Compound	Symmetry	Functional	Calculated band gap Eg [eV]
orthorhombic Sn2Si	Imma, orthorhombic	HSE06 hybrid DFT	0.00